DFT results

Q: What does TM give for the orthorhombic ytterbium(II) bromide (001) surface (Pbcn) (film thickness 10.8 Å) (remark: doubtful: it includes the strain energy of another functional's geometry)?
A: The surface energy is 0.40 J/m2.

Q: What does optB88-vdW give for the rhombohedral Al2 Ba1 Pt1 (112̄0) surface (R3m) (film thickness 6.5 Å) (remark: doubtful: it includes the strain energy of another functional's geometry)?
A: The surface energy is 0.89 J/m2.